Crystal; Symmetry; Case; Functional; Remark; Result
MoReS2Te2; Imm2; +1.6% biaxial strain in the (001) plane, other dimensions held; SevenNet-0 (machine-learned potential); -; "E_strained − E_unstrained 3.476 meV atom⁻¹; average in-plane stress (σxx + σyy)/2 (tensile > 0) 1.472 GPa"
orthorhombic SiSe2; Ibam; -1.5% biaxial strain in the (001) plane; HSE06@PBE; -; calculated smallest direct gap 2.818 eV
Nb2Sn; P63/mmc; -; r²SCAN; -; density of states N(E) averaged over approximately EF ± 0.2 eV 0.896 states/eV per atom
Ta3ZnN; Cmcm; -; SevenNet-l3i5 (machine-learned potential); without LO-TO splitting; ω_max(Γ) 539 cm^-1
LiAg2TaSe4; I-4; -1.5% uniaxial strain along [100]; GLLB-SC; doubtful; CBM effective mass 0.70 m₀
InGaP2; R3m; R3m order with 38% unlike pairs; PET-MAD-S 1.6+D3(BJ) (machine-learned potential); -; ΔHf -0.40 eV/atom
ZnInAsSe; R3m; +4.5% biaxial strain in the (0001) plane; r²SCAN; -; volume 27.5 A^3/atom
V3WFe2; P4/mmm; on the lattice of Ta3WFe2; TM; doubtful; net magnetic moment μ 0.26 μB/atom
RhCo3Al4; P4/mmm; +2.25% uniaxial strain along [001]; HSE06; -; density of states N(E) averaged over approximately EF ± 0.2 eV 0.222 states/eV per atom
Ti2FePd9; P4/mmm; +3% shear strain between [001] and [100]; PBEsol; -; net magnetic moment μ 0.37 μB/atom
strontium trisulfide; Aea2; +1.2% biaxial strain in the (001) plane; HSE06; -; "a 7.070 Å; lattice parameter b 8.174 Å; unit-cell parameter c 7.124 Å; density ρ 2.966 g/cm³; mean nearest-neighbour (NN) spacing 2.300 Å; minimum first-shell coordination distance d_min of Sr 3.028 Å"
TaCu5; P4/mmm; -; r²SCAN; -; density of states N(E) averaged over approximately EF ± 0.2 eV 0.479 states/eV per atom